compound & space group & functional & calculated band gap Eg [eV] \\
\hline
rhombohedral NaTaN2 & No. 166 & evGW0 & 2.24 \\
monoclinic AgInAl4Se8 & No. 5 & HSEsol & 1.75 \\
trigonal Mg3BiSb & No. 156 & HSE06+D3 & 0.49 \\
Cr3TeBr7 & P3m1 & HSE06 hybrid DFT & 2.19 \\
Mg2NiCo2O5 & Immm & r2SCAN+U & 3.05 \\
hexagonal NaAgTe & No. 187 & HSE06 hybrid DFT & 0.70 \\
KAs2Te & P21/m & HSE06 hybrid DFT & 1.44 \\
orthorhombic CsHgScTe3 & No. 63 & HSE06 hybrid DFT & 1.51 \\